Compound & System & Functional & Minimum bond distance r_min(In–P) [Å] & Longest In–P bond [Å] & Surface–adsorbate In–O bond length [Å] \\
\hline
bare InP(110) & surface In atom (bonded to 3 P, and to O of the adsorbate; 0.5 Å below the adsorbate-free surface's top heavy atom) beside intact adsorbed MeOH, coverage 0.68 per nm² & r2SCAN+rVV10 & 2.53 & 2.54 & 2.31 \\